Calculated properties

r2SCAN meta-GGA gives SrFeRhAs2 (space group C2) a V/N of 19.0 Å³ per atom.

Stillinger-Weber (force field) predicts that ZnHgSe2 (space group Pm, #6) has a V/N of 25.3 Å³ per atom.

HSE06 hybrid DFT predicts that LaLuAl2O6 (space group P4/mmm) has a CBM effective mass of 0.45 mₑ.

PBEsol+SOC gives NpSi3 (space group P4/mmm) (+0.8% biaxial strain in the (001) plane) a near-Fermi-level density of states (DOS, window half-width ≈ 0.4 eV) of 0.998 states/eV per atom, a maximum local spin moment of 1.389 μ_B and a maximum absolute m_orb over all atomic sites of 1.116 μ_B.

HSE06 hybrid DFT gives CaIn2As (space group P4/mmm) a bulk elastic modulus of 42 GPa.

DD-RSH-CAM gives C4Cl3CoO4Pb (space group R3, #146) a theoretical Eg (direct) of 5.860 eV.

OFR2 gives Ga2Ru4MnMg (space group P4/mmm, #123) (P4/mmm order with 67% unlike pairs) a magnetization M of 0.25 μB per atom.

BLYP gives CsIO3 (space group R3m) (-2.4% biaxial strain in the (0001) plane) (remark: without LO-TO splitting) a highest optical phonon frequency at Γ of 641 cm^-1.

TASK gives HP1-SiS2 (space group P2_1/c, #14) (+3.6% shear strain between [010] and [100]) a CBM effective mass of 0.75 mₑ.

DFT (PBEsol) gives Ti3HfSi2C6 (space group P3m1, #156) (+0.8% uniaxial strain along [11-20]) (remark: doubtful) a hole effective mass (harmonic mean over directions) of 2.028 mₑ.

r2SCAN meta-GGA gives Bi2NiCu4Ag (space group Pm, #6) a near-Fermi-level density of states (DOS, window half-width ≈ 0.2 eV) of 0.372 states/eV per atom.

r2SCAN meta-GGA predicts that MnLaSiN (space group P4/nmm, #129) (spins alternating (110) planes) has a magnetization M of 0.00 μB per atom.

WC predicts that SnAg3 (space group Fm-3m, #225) (on the lattice of Pd3Sn) has a near-Fermi-level density of states (DOS, window half-width ≈ 0.2 eV) of 0.206 states/eV per atom and a mean carrier speed at the Fermi energy of 12.64 10⁵ m/s.

MS2 predicts that CSe2 (space group P4_2/mnm, #136) (at 1.5 GPa) has a CBM effective mass of 0.75 mₑ.

DFT (PBEsol) gives Ti5Pd2NiSi8 (space group Pm) (+1% biaxial strain in the (001) plane) a V/N of 14.3 Å³ per atom.

HSE06 hybrid DFT predicts that ZrZnN2 (space group I4_1/amd, #141) has a theoretical Eg (direct) of 2.524 eV and a hole effective mass (harmonic mean over directions) of 0.524 mₑ.

PET-OMat-S (machine-learned potential) gives FeNiSn (space group F-43m) (remark: without LO-TO splitting) a highest optical phonon frequency at Γ of 231 cm^-1.

WC predicts that CdCuGe2As4 (space group I-4, #82) (+2.4% biaxial strain in the (001) plane, other dimensions held) (remark: doubtful: the average over energy may be far from the value at the Fermi level itself, and can even change the other way) has a near-Fermi-level density of states (DOS, window half-width ≈ 0.2 eV) of 0.490 states/eV per atom.

PBEsol+DMFT predicts that MnVBaP2 (space group C2, #5) has a theoretical electronic band gap of 0.00 eV.

AM05 predicts that Mg3Hg3SSe5 (space group P3m1, #156) (remark: doubtful: it includes the strain energy of another functional's geometry) has a formation energy from the elements of -0.68 eV per atom.

DFT (PBEsol) gives NiCr5Nb6 (space group Immm, #71) a Debye characteristic temperature from elastic data of 387.3 K.

HSE06+D3(BJ) predicts that Sn3SSe3Te2 (space group P3m1, #156) (P3m1 order with 0% unlike pairs) has a theoretical electronic band gap of 0.00 eV.

DFT (PBEsol) predicts that Cu2Co3Ti2 (space group R3m, #160) has a V/N of 12.0 Å³ per atom.

optB88-vdW predicts that CuNb6AsP (space group P-6, #174) (+2.4% biaxial strain in the (0001) plane, other dimensions held) has a theoretical electronic band gap of 0.00 eV.